Computed values

Task: estimate the PBEsol result for a neutral Y vacancy in tetragonal Y2AgSn (P4/mmm) (32-site supercell).
Answer: density of electronic states g(E) within roughly 0.4 eV on either side of the Fermi level 0.747 states/eV per atom

Task: estimate the HISS result for ZrNiCu4 (F-43m).
Answer: density of electronic states g(E) within roughly 0.4 eV on either side of the Fermi level 0.307 states/eV per atom

Q: What does PBEsol give for BaZnGe (Cmcm)?
A: The density of electronic states g(E) within roughly 0.4 eV on either side of the Fermi level is 0.405 states/eV per atom.

Task: estimate the HSE06 result for a neutral Sb vacancy in ZrNbSb (Pnma) (24-atom cell).
Answer: density of electronic states g(E) within roughly 0.4 eV on either side of the Fermi level 0.455 states/eV per atom

Q: What does LDA give for O-site Se in infinite-layer CaCuO2 (sublattice concentration 1/16)?
A: The density of electronic states g(E) within roughly 0.4 eV on either side of the Fermi level is 0.245 states/eV per atom.

Task: estimate the HSE06 result for a neutral O vacancy (next to 2 Ir) in Lu2Ir2O7 (Fd-3m) (44-atom cell).
Answer: density of electronic states g(E) within roughly 0.4 eV on either side of the Fermi level 0.266 states/eV per atom

Task: estimate the r²SCAN+rVV10 result for As substituting for Al in NiAl2O4 (Fd-3m) (6.25% As).
Answer: density of electronic states g(E) within roughly 0.4 eV on either side of the Fermi level 0.012 states/eV per atom, total magnetic moment per cell 16 μ_B and largest on-site spin moment 1.667 μ_B

Task: estimate the r2SCAN result for a neutral Cu vacancy in Pd6AuCu2Sn3 (Pmmm) (24-atom cell).
Answer: density of electronic states g(E) within roughly 0.4 eV on either side of the Fermi level 0.383 states/eV per atom